| Crystal | Space group | Case | Theory | Remark | Result |
|---|---|---|---|---|---|
| elemental ruthenium | P6<sub>3</sub>/mmc, No. 194 | W_Ru + O_i defect complex, 96-site cell, d<sub>pair</sub> = 2.81 Å, 3 host neighbors in common, CN(O–Ru) = 4 | PBEsol on rescaled r2SCAN geometries | not checked against measurements; the interaction reaches far, so further shells and periodic images may matter | binding energy (positive if they attract) -0.070 eV |
| α-cristobalite SiO2(101) with 4.9 single silanols per nm² | - | reaction O-WCl4* + AlEt3 → O-WEtCl3* + AlEt2Cl (ligand swap with a co-reactant; following O-H* + WCl5 → O-WCl4* + HCl; the grafted W is bonded to one O and one OH of the surface), 1.63 nm² cell | r2SCAN+rVV10 | - | Bader charge of the reacting W atom at the transition state 2.36 e; Bader charge of the reacting Cl atom at the transition state -0.75 e; Bader charge of the reacting Al atom at the transition state 2.35 e; Bader charge of the reacting C atom at the transition state -0.49 e |
| 4H-SiC(0001), with one H on each top Si atom | - | etch step (*C)3Si• + CH3Cl(g) → (*C)3SiCl + CH3(g) (the dangling bond taking Cl from CH3Cl), 0.98 nm² cell | r2SCAN+rVV10 | on the hexagonally stacked one of this polytype's two terraces | zero-point correction to the activation barrier (from the adsorbed state) -0.04 eV; zero-point correction to the transition-state energy (relative to the separated reactants) -0.03 eV; zero-point correction to the adsorption energy before reaction 0.01 eV; zero-point correction to the reaction energy (from the separated reactants to the separated products) -0.16 eV |
| gaseous C3F3 | - | name: trifluoropropargyl radical | binary-encounter-Bethe (BEB) theory on G0W0 levels//ωB97X-D3(BJ) | not checked against measurements | electron energy at the peak of the ionization cross section 100 eV |
| amorphous InGaZnO4 | - | O atom (bonded to 3 In; 3.28 Å from the defect) at an O vacancy with one H 2.2 Å away (charge -1; as H on metal; the missing O was bonded to 1 In, 1 Ga and 1 Zn; the metals nearest to the vacant site are In at 1.6 Å, Ga at 1.7 Å, Zn at 2.5 Å, Zn at 2.7 Å and Ga at 3.7 Å) | r2SCAN meta-GGA | not checked against measurements; a learned potential made the glass; metals trap two of the electrons, and in HSE06 such forms are almost never as stable as charge +1; without the cell's charged background, about 0.2 eV higher per unit of positive charge; with the core hole its sign may differ | initial-state O 1s binding-energy shift (relative to its element's mean in the defect-free film) -0.20 eV; initial-state O 1s binding-energy shift (relative to the same atom without the defect) -0.16 eV |
| a bilayer of GaSe-type GaInS2 (S-Ga-In-S from the bottom) on GaSe-type GaInS2 (S-In-Ga-S from the bottom) midway between AbbA BccB and AbbA CaaC stacking | - | sites lettered from the bottom, anions in capitals | r2SCAN+rVV10 | not checked against measurements | energy relative to AbbA BccB stacking 17.04 meV per unit cell; interlayer spacing between the facing atomic planes 3.253 Å |
| HF* dissociation to F* + H* on F-precovered (15.0 nm⁻²) Al-terminated Al<sub>3</sub>Ti(110) | - | in-plane cell area 1.4 nm² | optB88-vdW//rev-vdW-DF2 | the same calculation in rev-vdW-DF2 missed its lab check on clean surfaces' barriers; the surface itself rearranges; the layer rearranges into a higher form than its reference, and a lower one may exist; an adsorbed state may be short-lived; the layer has a lower arrangement that the search missed; the barrier may be too high, as the path starts above the reactants' lowest state; counts from the reactant's rearranged layer; the top may be too high, as its layer is in a higher form than the reactant's; may include a further rebuilding of the surface; a lower path, on which other bonds change too, may exist; the saddle is mainly another motion than the bond's breaking | reverse activation barrier from the separately adsorbed products 3.30 eV |
| elemental silicon | - | aluminum–gallium complex (AlSi–GaSi), spin magnetic moments of 0 and 1 μB in charge states 0 and -1, respectively | DD-r2SCAN | - | transition level above valence band (0/-1) 0.40 eV; transition level below conduction band (0/-1) 0.75 eV |
| gaseous TaMe4 | - | name: tetramethyltantalum | G0W0@ωB97X-D3(BJ)//ωB97X-D3(BJ) | not checked against measurements; a structure keeps a stray imaginary mode | binding energy of occupied level 1 (counted from the highest, with levels of like energy grouped) 6.0 eV; binding energy of occupied level 2 (counted from the highest, with levels of like energy grouped) 9.7 eV; binding energy of occupied level 3 (counted from the highest, with levels of like energy grouped) 10.3 eV; binding energy of occupied level 4 (counted from the highest, with levels of like energy grouped) 11.2 eV; binding energy of occupied level 5 (counted from the highest, with levels of like energy grouped) 13.4 eV; binding energy of occupied level 6 (counted from the highest, with levels of like energy grouped) 13.9 eV |
| C at the Au Σ11 (113) symmetric tilt GB with [1-10] tilt axis (fcc) | - | area per solute atom of 0.71 nm² | DFT (PBEsol) | only its sign in r2SCAN was checked against measurements | Rice-Wang change in the work of separation per solute atom (negative if embrittling) (solute left where the cleavage finds it) -0.54 eV |
| a-HfO<sub>2</sub> with OH coverage of 6.7 nm⁻² | - | C atom (bonded to 3 H and N; one of 6 alike) of intact adsorbed HfCp(NMe2)3, adsorbed at a surface density of 0.84 × 10¹⁴ per cm² | r2SCAN ΔSCF on r2SCAN+rVV10 geometries | not checked against measurements; one small patch, and a learned potential made the glass; at best metastable, as a reacted form is lower; a bond of the surface opens | core-level C 1s binding-energy shift (relative to C bonded to 3 H and N in gaseous HfCp(NMe2)3) -0.57 eV; initial-state part of the C 1s shift (relative to C bonded to 3 H and N in gaseous HfCp(NMe2)3) 0.22 eV |
| amorphous In-Zn-O with In:Zn = 1:2 | - | O atom (bonded to 2 In and 2 Zn at 1.90 to 2.31 Å), non-defective cell, melt-quench realization 6 | LAK on r2SCAN geometries | such values missed their lab check; a learned potential made the glass | quadrupole coupling C_Q of ¹⁷O -2.01 MHz |